Relaxed structures from a DFT study of interstitial Be at the Sb core of the 90° Shockley partial in GaSb (F-43m)

They can include metastable forms and reference structures, such as a clean host or a free molecule. Learned potentials proposed many of the starting structures, and made any amorphous part.

The defect in the dipole's cell (BeGa288Sb288), relaxed in r2SCAN:
577
Lattice="21.2393 -21.3152 0.0118 23.7565 21.3152 -0.032 0 0 17.3492" pbc="T T T"
Sb 22.124 -18.21 0.014
Ga 24.599 -17.312 0.012
Sb 24.491 -14.655 0.008
Sb 16.977 -14.642 0.011
Ga 19.487 -13.753 0.014
Ga 26.958 -13.723 0.002
Sb 11.882 -11.103 0.022
Sb 19.445 -11.091 0.01
Sb 26.921 -11.082 -0.001
Ga 21.954 -10.211 0.007
Sb 21.979 -7.551 0.008
Sb 29.416 -7.57 -0.006
Ga 31.926 -6.786 0.007
Ga 24.485 -6.662 0.004
Ga 9.305 -6.623 0.018
Ga 16.983 -6.648 0.001
Sb 32.118 -4.107 0.039
Sb 39.204 -4.093 -0.014
Sb 9.215 -3.958 0.019
Sb 24.593 -4.002 0.005
Ga 4.15 -3.105 0.019
Ga 19.653 -3.109 0
Ga 27.097 -3.106 -0.001
Sb 20 -0.46 0
Ga 1.238 0.447 0.035
Sb 22.846 3.105 -0.004
Sb 38.358 3.052 0.005
Sb 15.516 3.234 -0.002
Ga 25.368 4.015 -0.005
Ga 40.852 4.013 -0.009
Ga 17.992 4.059 0
Sb 33.094 6.593 0.022
Sb 18.064 6.692 0.004
Sb 25.495 6.67 -0.003
Ga 35.628 7.514 -0.004
Ga 20.548 7.567 -0.004
Ga 28.018 7.55 0
Sb 20.573 10.212 0.001
Sb 28.062 10.213 -0.002
Ga 15.609 11.059 0.024
Ga 23.059 11.11 -0.007
Ga 30.581 11.095 0.012
Sb 23.023 13.765 -0.009
Sb 30.557 13.765 -0.004
Ga 18.048 14.583 -0.011
Ga 25.515 14.655 -0.011
Sb 25.411 17.312 -0.018
Ga 20.401 18.178 -0.015
Sb 3.778 -0.45 0.1
Ga 8.603 0.427 0.078
Ga 33.07 3.896 0.063
Sb 15.576 13.694 0.065
Be 34.499 -3.272 0.21
Ga 14.946 0.675 0.341
Sb 35.135 -0.798 0.723
Ga 12.658 0.662 1.339
Sb 13.229 -3.863 2.003
Sb 37.757 -0.646 2.005
Sb 11.878 3.154 2.023
Sb 30.631 -11.099 2.144
Ga 13.175 -6.551 2.095
Ga 15.857 -3.047 2.143
Sb 31.107 -0.5 2.067
Ga 26.215 0.475 2.12
Ga 42.52 0.468 2.137
Ga 7.034 4.052 2.121
Ga 14.288 4.148 2.132
Ga 9.42 7.589 2.095
Ga 24.123 18.192 2.149
Sb 18.393 -18.196 2.181
Ga 20.882 -17.297 2.183
Sb 20.756 -14.644 2.178
Sb 28.193 -14.624 2.153
Ga 15.663 -13.798 2.181
Ga 23.249 -13.759 2.174
Sb 15.654 -11.109 2.172
Sb 23.203 -11.103 2.171
Ga 33.132 -10.291 2.161
Ga 10.625 -10.166 2.193
Ga 18.178 -10.21 2.181
Ga 25.692 -10.208 2.172
Sb 33.138 -7.665 2.174
Sb 25.713 -7.556 2.169
Sb 10.636 -7.468 2.181
Sb 18.211 -7.537 2.188
Ga 20.738 -6.661 2.18
Ga 28.207 -6.679 2.165
Sb 35.504 -4.122 2.244
Sb 5.458 -3.97 2.196
Sb 20.858 -3.997 2.186
Sb 28.309 -4.024 2.15
Ga 37.989 -3.287 2.182
Ga 30.818 -3.203 2.158
Ga 23.382 -3.097 2.174
Ga 7.966 -3.023 2.232
Sb 16.409 -0.432 2.243
Sb 23.685 -0.444 2.164
Ga 18.898 0.449 2.202
Sb 4.598 3.098 2.17
Sb 19.143 3.104 2.172
Sb 26.62 3.113 2.156
Ga 36.949 3.852 2.166
Ga 21.638 4.003 2.169
Ga 29.19 3.979 2.161
Sb 29.291 6.65 2.163
Sb 36.891 6.562 2.157
Sb 21.759 6.658 2.166
Sb 14.352 6.757 2.168
Ga 31.841 7.502 2.203
Ga 16.845 7.568 2.174
Ga 24.256 7.565 2.166
Sb 16.852 10.2 2.187
Sb 24.302 10.223 2.165
Sb 31.869 10.197 2.178
Ga 19.33 11.09 2.17
Ga 26.807 11.117 2.165
Sb 19.29 13.734 2.169
Sb 26.788 13.779 2.161
Ga 21.763 14.636 2.162
Ga 29.296 14.681 2.167
Sb 21.654 17.288 2.152
Sb 23.782 20.851 2.157
Ga 35.599 -6.75 2.267
Ga 5.09 0.455 2.251
Sb 34.306 2.994 2.274
Sb 7.68 -0.36 2.415
Ga 33.621 0.408 2.579
Sb 12.668 -0.381 3.87
Ga 12.08 -2.976 4.226
Ga 29.861 0.46 4.243
Ga 38.735 0.472 4.247
Ga 10.674 4.107 4.221
Sb 10.658 6.735 4.249
Sb 24.485 -14.658 4.344
Sb 16.98 -14.648 4.344
Ga 19.49 -13.76 4.345
Ga 26.962 -13.77 4.336
Sb 19.452 -11.1 4.343
Sb 26.909 -11.124 4.335
Ga 29.39 -10.255 4.319
Ga 14.396 -10.161 4.33
Ga 21.96 -10.217 4.34
Sb 21.99 -7.558 4.339
Sb 29.385 -7.622 4.33
Sb 14.411 -7.467 4.304
Ga 31.883 -6.847 4.328
Ga 24.492 -6.66 4.336
Sb 31.898 -4.231 4.332
Sb 24.614 -4.004 4.329
Ga 27.123 -3.117 4.32
Sb 27.378 -0.46 4.289
Sb 41.28 -0.465 4.27
Ga 1.254 0.456 4.329
Sb 15.434 3.1 4.276
Sb 22.859 3.108 4.336
Sb 30.444 3.067 4.34
Sb 38.335 3.103 4.329
Sb 8.207 3.226 4.324
Ga 17.919 3.988 4.334
Ga 25.383 4.015 4.327
Ga 40.855 4.01 4.312
Sb 18.032 6.642 4.34
Sb 25.51 6.677 4.329
Ga 20.521 7.535 4.333
Ga 35.634 7.504 4.334
Ga 13.13 7.599 4.335
Ga 28.033 7.567 4.327
Sb 13.122 10.221 4.342
Sb 20.558 10.186 4.333
Sb 28.087 10.238 4.328
Ga 23.043 11.094 4.335
Ga 30.612 11.143 4.336
Sb 23.011 13.749 4.331
Sb 30.622 13.831 4.328
Ga 25.501 14.641 4.327
Sb 25.388 17.296 4.321
Ga 20.409 18.191 4.319
Sb 22.132 -18.206 4.351
Ga 24.608 -17.307 4.352
Sb 11.884 -11.111 4.354
Ga 16.957 -6.61 4.354
Ga 9.39 -6.501 4.358
Sb 39.218 -4.087 4.365
Sb 17.044 -3.937 4.364
Sb 9.415 -3.791 4.36
Ga 4.117 -3.119 4.353
Ga 19.616 -3.085 4.352
Sb 3.763 -0.46 4.352
Sb 19.971 -0.437 4.429
Ga 15.151 0.429 4.391
Ga 22.513 0.459 4.372
Ga 33.077 3.886 4.449
Sb 33.097 6.585 4.399
Ga 15.617 11.051 4.36
Sb 15.599 13.678 4.395
Ga 18.06 14.587 4.354
Ga 34.327 -3.311 4.486
Ga 8.792 0.659 4.69
Sb 33.821 -0.72 5.044
Ga 11.074 0.65 5.694
Sb 31.168 -0.676 6.234
Sb 37.689 -0.508 6.436
Ga 42.528 0.458 6.439
Sb 11.82 3.14 6.37
Ga 9.43 7.574 6.439
Sb 18.37 -18.205 6.518
Ga 20.866 -17.308 6.52
Sb 20.746 -14.652 6.519
Sb 28.191 -14.615 6.521
Ga 23.242 -13.769 6.516
Ga 15.71 -13.743 6.512
Sb 15.678 -11.073 6.495
Sb 23.193 -11.112 6.513
Sb 30.634 -11.104 6.485
Ga 10.626 -10.17 6.522
Ga 18.2 -10.198 6.509
Ga 25.683 -10.222 6.502
Ga 33.119 -10.248 6.52
Sb 25.7 -7.572 6.506
Sb 33.114 -7.622 6.526
Sb 10.636 -7.474 6.523
Sb 18.232 -7.535 6.504
Ga 20.756 -6.658 6.506
Ga 28.193 -6.712 6.5
Ga 13.171 -6.555 6.494
Sb 28.26 -4.067 6.502
Sb 5.43 -4.005 6.512
Sb 20.882 -4 6.501
Sb 13.217 -3.864 6.482
Ga 30.75 -3.275 6.477
Ga 37.971 -3.177 6.51
Ga 7.925 -3.052 6.508
Ga 23.41 -3.101 6.501
Sb 23.753 -0.453 6.51
Ga 26.263 0.479 6.49
Sb 4.598 3.111 6.511
Sb 19.118 3.096 6.509
Sb 26.616 3.122 6.498
Ga 14.304 4.005 6.462
Ga 21.628 3.992 6.499
Ga 29.169 4 6.488
Ga 37.05 3.991 6.53
Ga 7.044 4.065 6.521
Sb 14.33 6.654 6.483
Sb 21.752 6.652 6.502
Sb 29.282 6.666 6.498
Sb 36.955 6.658 6.504
Ga 16.813 7.534 6.508
Ga 31.821 7.54 6.534
Ga 24.254 7.551 6.498
Sb 16.839 10.176 6.527
Sb 24.298 10.21 6.5
Sb 31.862 10.222 6.512
Ga 19.325 11.056 6.505
Ga 26.803 11.099 6.497
Sb 19.302 13.699 6.507
Sb 26.776 13.759 6.494
Ga 21.765 14.641 6.5
Ga 29.282 14.651 6.492
Sb 21.659 17.297 6.493
Ga 24.131 18.202 6.492
Sb 23.825 20.866 6.475
Ga 35.602 -6.797 6.578
Sb 35.57 -4.169 6.631
Ga 15.81 -3.007 6.557
Sb 7.339 -0.436 6.613
Ga 4.859 0.449 6.559
Ga 18.662 0.455 6.587
Sb 34.53 3.056 6.625
Sb 16.063 -0.347 6.74
Ga 35.255 0.484 6.917
Sb 11.074 -0.413 8.201
Ga 30.138 0.445 8.521
Sb 14.447 -7.517 8.64
Ga 11.713 -3.006 8.553
Sb 27.55 -0.456 8.593
Sb 41.396 -0.468 8.631
Ga 38.91 0.429 8.563
Sb 30.476 3.088 8.627
Ga 10.687 4.087 8.557
Sb 10.649 6.713 8.607
Ga 13.132 7.558 8.647
Sb 22.125 -18.209 8.691
Ga 24.6 -17.311 8.688
Sb 24.493 -14.654 8.684
Sb 16.978 -14.639 8.686
Ga 19.489 -13.751 8.689
Ga 26.959 -13.72 8.677
Sb 11.884 -11.096 8.696
Sb 19.448 -11.088 8.685
Sb 26.923 -11.078 8.674
Ga 14.409 -10.194 8.669
Ga 21.957 -10.207 8.681
Ga 29.415 -10.209 8.653
Sb 29.431 -7.563 8.669
Sb 21.986 -7.547 8.682
Ga 24.494 -6.657 8.677
Ga 31.924 -6.701 8.688
Ga 9.306 -6.623 8.692
Ga 16.985 -6.646 8.675
Sb 39.209 -4.101 8.661
Sb 9.215 -3.958 8.694
Sb 17.108 -3.986 8.669
Sb 24.614 -3.996 8.677
Sb 31.973 -4.048 8.693
Ga 4.149 -3.106 8.696
Ga 19.659 -3.107 8.675
Ga 27.125 -3.097 8.667
Sb 20.007 -0.459 8.672
Ga 1.244 0.448 8.72
Ga 22.521 0.458 8.652
Sb 8.271 3.106 8.658
Sb 22.851 3.105 8.669
Sb 38.358 3.059 8.682
Sb 15.515 3.233 8.673
Ga 33.08 3.911 8.731
Ga 25.375 4.012 8.667
Ga 40.853 4.016 8.668
Ga 17.989 4.064 8.676
Sb 33.101 6.604 8.692
Sb 18.06 6.698 8.68
Sb 25.498 6.668 8.67
Ga 28.02 7.548 8.669
Ga 35.632 7.524 8.669
Ga 20.546 7.567 8.673
Sb 13.126 10.185 8.657
Sb 20.572 10.212 8.68
Sb 28.063 10.211 8.67
Ga 15.609 11.05 8.7
Ga 23.058 11.111 8.669
Ga 30.582 11.094 8.685
Sb 15.583 13.685 8.742
Sb 23.024 13.765 8.669
Sb 30.558 13.764 8.67
Ga 18.055 14.574 8.663
Ga 25.516 14.656 8.666
Sb 25.409 17.312 8.662
Ga 20.405 18.18 8.663
Sb 3.783 -0.45 8.779
Ga 8.603 0.427 8.752
Ga 34.477 -3.265 8.858
Ga 14.943 0.675 9.016
Sb 35.007 -0.683 9.342
Ga 12.656 0.663 10.015
Sb 37.63 -0.66 10.601
Sb 13.229 -3.862 10.677
Sb 11.878 3.154 10.697
Sb 28.193 -14.624 10.828
Ga 23.249 -13.758 10.849
Sb 15.655 -11.107 10.847
Sb 23.204 -11.102 10.846
Sb 30.629 -11.098 10.818
Ga 33.127 -10.284 10.833
Ga 25.693 -10.205 10.846
Sb 33.116 -7.658 10.84
Sb 25.717 -7.552 10.844
Ga 28.212 -6.675 10.835
Ga 13.176 -6.55 10.769
Sb 28.311 -4.017 10.836
Ga 23.397 -3.096 10.844
Ga 15.858 -3.047 10.815
Sb 31.134 -0.499 10.766
Sb 23.718 -0.444 10.822
Ga 26.266 0.464 10.759
Ga 42.516 0.468 10.821
Sb 4.6 3.098 10.845
Sb 19.144 3.106 10.844
Sb 26.633 3.109 10.823
Ga 36.945 3.862 10.841
Ga 21.639 4.003 10.84
Ga 29.203 3.976 10.82
Ga 7.034 4.053 10.796
Ga 14.287 4.147 10.806
Sb 29.295 6.649 10.83
Sb 36.89 6.57 10.831
Sb 21.76 6.658 10.84
Sb 14.352 6.756 10.84
Ga 9.419 7.589 10.77
Ga 24.257 7.564 10.838
Sb 24.303 10.222 10.839
Ga 19.328 11.09 10.847
Ga 26.808 11.115 10.837
Sb 19.289 13.735 10.849
Sb 26.789 13.777 10.836
Ga 21.762 14.637 10.839
Ga 29.298 14.679 10.842
Sb 21.647 17.288 10.835
Ga 24.117 18.192 10.828
Sb 23.779 20.851 10.837
Sb 18.392 -18.196 10.857
Ga 20.882 -17.295 10.86
Sb 20.756 -14.643 10.853
Ga 15.663 -13.795 10.855
Ga 10.625 -10.164 10.869
Ga 18.179 -10.209 10.856
Sb 10.637 -7.467 10.856
Sb 18.213 -7.536 10.862
Ga 20.741 -6.659 10.852
Sb 5.46 -3.972 10.872
Sb 20.868 -3.995 10.859
Ga 38.006 -3.277 10.851
Ga 30.807 -3.158 10.872
Ga 7.967 -3.023 10.907
Sb 16.409 -0.431 10.915
Ga 5.095 0.455 10.928
Ga 18.898 0.45 10.87
Ga 31.844 7.502 10.876
Ga 16.843 7.572 10.852
Sb 16.849 10.205 10.871
Sb 31.871 10.198 10.852
Ga 35.593 -6.811 10.953
Sb 34.297 3.018 10.953
Sb 35.56 -4.183 11.06
Sb 7.683 -0.36 11.091
Ga 33.589 0.449 11.261
Sb 12.669 -0.381 12.545
Ga 29.833 0.505 12.812
Ga 12.081 -2.976 12.901
Sb 41.229 -0.466 12.925
Ga 38.653 0.448 12.891
Sb 15.435 3.1 12.95
Ga 10.674 4.107 12.897
Sb 10.658 6.735 12.924
Sb 22.134 -18.206 13.026
Ga 24.609 -17.307 13.026
Sb 16.973 -14.654 13.019
Sb 24.485 -14.658 13.018
Ga 19.485 -13.764 13.019
Ga 26.962 -13.769 13.011
Sb 11.884 -11.109 13.03
Sb 19.449 -11.102 13.017
Sb 26.909 -11.123 13.01
Ga 29.39 -10.254 12.993
Ga 14.396 -10.161 13.005
Ga 21.958 -10.218 13.014
Sb 21.989 -7.558 13.013
Sb 29.382 -7.62 13.004
Sb 14.412 -7.467 12.978
Ga 31.88 -6.845 13.008
Ga 24.492 -6.659 13.009
Ga 16.958 -6.609 13.028
Ga 9.39 -6.501 13.033
Sb 31.904 -4.227 13.016
Sb 24.617 -4.002 13.009
Sb 17.045 -3.937 13.037
Sb 9.416 -3.791 13.035
Ga 4.117 -3.12 13.027
Ga 19.618 -3.085 13.021
Ga 27.128 -3.113 13.004
Sb 3.765 -0.46 13.026
Sb 27.368 -0.452 12.973
Ga 1.258 0.456 13.003
Ga 22.52 0.457 13.024
Sb 22.861 3.106 13.004
Sb 30.438 3.092 13.023
Sb 38.32 3.092 12.998
Sb 8.208 3.225 12.999
Ga 17.919 3.987 13.007
Ga 25.386 4.011 12.992
Ga 40.845 4.001 12.985
Sb 18.033 6.641 13.015
Sb 25.512 6.674 12.999
Ga 20.521 7.535 13.008
Ga 35.633 7.506 13.011
Ga 13.131 7.598 13.007
Ga 28.035 7.565 12.995
Sb 13.123 10.219 13.01
Sb 20.558 10.186 13.009
Sb 28.088 10.236 13
Ga 15.615 11.055 13.05
Ga 23.044 11.093 13.008
Ga 30.613 11.141 13.011
Sb 23.011 13.748 13.006
Sb 30.623 13.83 13.003
Ga 18.05 14.598 13.025
Ga 25.502 14.64 13.001
Sb 25.389 17.295 12.995
Ga 20.394 18.195 13.001
Sb 39.198 -4.072 13.057
Sb 19.976 -0.438 13.093
Ga 15.152 0.428 13.064
Ga 33.076 3.894 13.139
Sb 33.095 6.59 13.079
Sb 15.592 13.684 13.102
Ga 34.329 -3.299 13.26
Ga 8.795 0.659 13.366
Sb 33.79 -0.7 13.695
Ga 11.076 0.65 14.369
Sb 31.037 -0.676 14.885
Sb 11.821 3.14 15.045
Sb 37.656 -0.521 15.112
Ga 42.506 0.454 15.092
Ga 14.305 4.005 15.136
Ga 9.43 7.572 15.113
Sb 23.812 20.866 15.138
Sb 18.366 -18.207 15.188
Ga 20.863 -17.31 15.192
Sb 20.743 -14.654 15.192
Sb 28.191 -14.616 15.195
Ga 23.239 -13.772 15.189
Ga 15.705 -13.749 15.187
Sb 15.675 -11.078 15.17
Sb 23.19 -11.115 15.187
Sb 30.635 -11.105 15.158
Ga 33.124 -10.261 15.191
Ga 10.625 -10.171 15.199
Ga 18.197 -10.201 15.183
Ga 25.68 -10.226 15.176
Sb 25.69 -7.577 15.182
Sb 33.131 -7.636 15.186
Sb 10.636 -7.475 15.199
Sb 18.229 -7.538 15.178
Ga 20.753 -6.66 15.18
Ga 28.182 -6.72 15.173
Ga 13.171 -6.555 15.168
Sb 28.25 -4.077 15.194
Sb 5.432 -4.006 15.185
Sb 20.874 -4.002 15.174
Sb 13.218 -3.864 15.157
Ga 30.756 -3.33 15.195
Ga 37.907 -3.196 15.202
Ga 7.926 -3.052 15.182
Ga 23.4 -3.103 15.174
Ga 15.81 -3.006 15.23
Sb 23.726 -0.453 15.179
Ga 4.861 0.449 15.233
Ga 26.221 0.489 15.153
Sb 4.599 3.111 15.185
Sb 19.12 3.093 15.181
Sb 26.605 3.127 15.173
Ga 21.63 3.99 15.17
Ga 29.154 4.014 15.165
Ga 37.039 3.977 15.206
Ga 7.045 4.064 15.195
Sb 21.754 6.65 15.175
Sb 36.95 6.647 15.178
Sb 14.331 6.654 15.157
Sb 29.277 6.676 15.175
Ga 16.815 7.53 15.184
Ga 24.256 7.549 15.17
Ga 31.819 7.541 15.214
Sb 16.841 10.172 15.208
Sb 24.299 10.208 15.173
Sb 31.861 10.222 15.189
Ga 19.324 11.063 15.178
Ga 26.805 11.096 15.17
Sb 19.296 13.708 15.179
Sb 26.776 13.757 15.168
Ga 21.761 14.641 15.172
Ga 29.282 14.65 15.166
Sb 21.658 17.299 15.166
Ga 24.129 18.203 15.163
Ga 35.595 -6.726 15.269
Sb 7.34 -0.437 15.287
Ga 18.667 0.453 15.255
Sb 34.52 3.038 15.313
Sb 16.067 -0.347 15.413
Sb 35.485 -4.105 15.472
Ga 35.216 0.452 15.634
Sb 11.074 -0.414 16.877
Ga 32.639 -1.296 17.081
Ga 11.713 -3.006 17.227
Ga 38.909 0.423 17.235
Ga 29.963 0.484 17.189
Ga 10.688 4.086 17.232
Ga 14.406 -10.198 17.343
Ga 29.415 -10.218 17.327
Sb 14.445 -7.52 17.314
Sb 17.103 -3.987 17.344
Sb 27.434 -0.455 17.291
Sb 41.398 -0.471 17.292
Ga 22.509 0.459 17.331
Sb 8.271 3.105 17.333
Sb 30.448 3.103 17.311
Sb 10.65 6.713 17.281
Ga 13.134 7.556 17.322
Sb 13.129 10.182 17.331
